DFT results

PET-MAD-S 1.6 (machine-learned potential) run on KAgB2H8 (P3m1, #156) finished: formation energy from the elements = -0.07 eV per atom
PBE+U run on sodium manganese zinc oxide (Na2Mn4Zn2O7) (P4_2/mnm, #136) finished: lattice parameter along the a axis = 11.08 Å, unit-cell parameter c = 3.377 Å
r2SCAN run on HfVSiGe (Pmm2, #25) finished: theoretical energy band gap = 0.00 eV
MACE-MPA-0 (machine-learned potential) run on Ag-Cu-Co-Sn compound AgCu3Co2Sn2 (R3m, #160) finished: V/N = 14.7 Å3/atom